Simulation summary

Crystal & Space group & Case & Method & Remark & Result \\
\hline
omega-phase zirconium & - & (0001) facet, d_slab = 11.4 Å & PBEsol+SOC & - & density of electronic states g(E) within roughly 0.2 eV on either side of the Fermi level 1.257 states/eV per atom \\
Zr2Si (dizirconium silicide) & I4/mcm, tetragonal & (101) facet, d_slab = 10.3 Å & AM05 & - & density of electronic states g(E) within roughly 0.2 eV on either side of the Fermi level 0.763 states/eV per atom \\
orthorhombic palladium monosilicide & - & (100) facet, d_slab = 13.9 Å & LDA & - & density of electronic states g(E) within roughly 0.2 eV on either side of the Fermi level 0.377 states/eV per atom \\
NiBiP & Pca2_1, orthorhombic & (100) facet, d_slab = 12.0 Å & PBEsol & - & density of electronic states g(E) within roughly 0.2 eV on either side of the Fermi level 0.392 states/eV per atom \\
AuBi2 & Fm-3m, cubic & (111) facet, d_slab = 4.1 Å & PBEsol & - & density of electronic states g(E) within roughly 0.2 eV on either side of the Fermi level 0.632 states/eV per atom \\
Fe2CoNi & P4/mmm, tetragonal & (110) facet, d_slab = 8.1 Å & PBEsol & - & density of electronic states g(E) within roughly 0.2 eV on either side of the Fermi level 0.775 states/eV per atom; spin polarisation in the vicinity of the Fermi level -64.65 %; maximum local spin moment 2.889 μB \\
InC & P6_3/mmc, hexagonal & (0001) facet, d_slab = 7.5 Å & WC & doubtful & density of electronic states g(E) within roughly 0.2 eV on either side of the Fermi level 0.786 states/eV per atom \\
delta-AuSn & P6_3/mmc, hexagonal & (10-10) facet, d_slab = 7.6 Å & r2SCAN+D3(BJ)-ATM & doubtful & density of electronic states g(E) within roughly 0.2 eV on either side of the Fermi level 0.572 states/eV per atom \\
MnP-type zirconium monotelluride & Pnma, orthorhombic & (010) facet, d_slab = 3.7 Å & LDA & - & density of electronic states g(E) within roughly 0.2 eV on either side of the Fermi level 1.101 states/eV per atom \\
Heusler MnRh2Sn & - & (110) facet, d_slab = 8.8 Å & PBEsol & - & density of electronic states g(E) within roughly 0.2 eV on either side of the Fermi level 0.596 states/eV per atom; spin polarisation in the vicinity of the Fermi level 21.64 %; maximum local spin moment 3.802 μB \\
MgPb & R-3m, rhombohedral & (11-20) facet, d_slab = 7.1 Å & PBEsol & - & density of electronic states g(E) within roughly 0.2 eV on either side of the Fermi level 0.359 states/eV per atom \\
Mn2NiAu & P4/mmm, tetragonal & (110) facet, d_slab = 4.2 Å & LDA & - & density of electronic states g(E) within roughly 0.2 eV on either side of the Fermi level 0.583 states/eV per atom; maximum local spin moment 3.837 μB \\
CoAl2 & P-3m1 & - & AM05 & - & density of electronic states g(E) within roughly 0.2 eV on either side of the Fermi level 0.636 states/eV per atom; Fermi velocity averaged over the Fermi surface 4.433 10⁵ m/s; spin polarisation in the vicinity of the Fermi level -1.91 %; maximum local spin moment 0.373 μB \\
CoNi3Si4 & - & (100) film, about 8 Å thick (on the ordered crystal's own axes), with Al for the outermost Si & PW91 & - & density of electronic states g(E) within roughly 0.2 eV on either side of the Fermi level 0.648 states/eV per atom \\
Ni3Fe & I4/mmm, tetragonal & (100) facet, d_slab = 5.3 Å & PBE & - & density of electronic states g(E) within roughly 0.2 eV on either side of the Fermi level 1.260 states/eV per atom; spin polarisation in the vicinity of the Fermi level -72.04 %; maximum local spin moment 3.056 μB \\
FeCoB2 & Pmc2_1, orthorhombic & (010) facet, d_slab = 7.9 Å & PBEsol & - & density of electronic states g(E) within roughly 0.2 eV on either side of the Fermi level 0.778 states/eV per atom; spin polarisation in the vicinity of the Fermi level -48.48 %; maximum local spin moment 2.443 μB \\
Ca3Au & Pnma & (010) surface, 4.9 Å film & r²SCAN & doubtful & density of electronic states g(E) within roughly 0.2 eV on either side of the Fermi level 0.768 states/eV per atom \\
CoPtSi2 & Pmc2_1, orthorhombic & - & r²SCAN & - & density of electronic states g(E) within roughly 0.2 eV on either side of the Fermi level 0.195 states/eV per atom \\
CsRb & P4/mmm & (100) surface, 17.4 Å film & PBE & doubtful & density of electronic states g(E) within roughly 0.2 eV on either side of the Fermi level 1.107 states/eV per atom \\
PtPdGe2 & Pmc2_1, orthorhombic & (010) facet, d_slab = 6.2 Å & AM05 & - & density of electronic states g(E) within roughly 0.2 eV on either side of the Fermi level 0.484 states/eV per atom \\
PdNi3 & Pmmm & - & LDA & - & density of electronic states g(E) within roughly 0.2 eV on either side of the Fermi level 1.699 states/eV per atom; Fermi velocity averaged over the Fermi surface 2.193 10⁵ m/s; spin polarisation in the vicinity of the Fermi level -78.72 %; maximum local spin moment 0.683 μB \\
Ti2VC3 & Immm, orthorhombic & (001) facet, d_slab = 13.5 Å & LDA & - & density of electronic states g(E) within roughly 0.2 eV on either side of the Fermi level 0.372 states/eV per atom \\
TiTa2Si6 & C222, orthorhombic & (001) facet, d_slab = 19.8 Å & WC & - & density of electronic states g(E) within roughly 0.2 eV on either side of the Fermi level 0.501 states/eV per atom \\
Sc2Ni2Sn & P4/mbm, tetragonal & (100) facet, d_slab = 3.6 Å & PW91 & - & density of electronic states g(E) within roughly 0.2 eV on either side of the Fermi level 0.750 states/eV per atom \\